Within r²SCAN, Ca2Ir3Al9 intermetallic in Cmcm is found to have a formation enthalpy of -0.81 eV atom⁻¹.